Simulation summary

[r²SCAN+rVV10] bare Pd(111), surface Pd atom (bonded to H and 9 Pd, and to Si of the adsorbate; 0.1 Å above the adsorbate-free surface's top heavy atom) beside reacted SiHCl3 (split into Cl3Si (on Pd) and H (on Pd)), coverage 0.95 per nm² (remark: other products may be lower): Pd-H bond distance = 1.84 angstrom, minimum bond distance r_min(Pd–Pd) = 2.74 angstrom, maximum Pd–Pd bond length = 2.85 angstrom, Pd(surface)-Si(adsorbate) bond distance = 2.47 angstrom